bare monoclinic HfO2(-111), surface Hf atom (bonded to 6 O, and to Cl of the adsorbate; 1.4 Å below the adsorbate-free surface's top heavy atom; one of 4 alike) beside reacted WCl6 (split into Cl5W (on Hf and O) and Cl (on Hf)), coverage 0.76 per nm² by PBEsol ΔSCF on r²SCAN+rVV10 geometries (remark: its lab check passed, but had no case like this; its calibration, in a metal, may not carry over; other products may be lower; less sure for a transition metal in a compound) → Hf 4f7/2 binding energy (referenced to the vacuum level of the adsorbate-free surface, calibrated to one measured line) 21.18 eV